Computed values

rSCAN run on YScAl2O6 (space group R3, rhombohedral) (remark: doubtful: it includes the strain energy of another functional's geometry) finished: energy of mixing ΔE_mix (reference states: ScAlO3 and YAlO3, both in space group R32) = -17.22 meV atom⁻¹